DFT results

Within HSE06 on r²SCAN geometries, an O atom (of a hydroxyl; neighbours Zn at 2.20 Å (which has 4 O), In at 2.21 Å (5 O), In at 2.26 Å (5 O); H at 0.975 Å; 0.97 Å from the defect) at interstitial H (charge +1; as a hydroxyl; nearest metals Zn at 2.6 Å, In at 2.6 Å, In at 2.7 Å, Zn at 2.9 Å and Zn at 3.1 Å) in a-InGaZnO4 at a low density of 5.24 g/cm³ (remark: such values missed their lab check; a learned potential made the glass) is found to have a C_Q(¹⁷O) of -5.87 MHz and an EFG asymmetry parameter η of 0.54.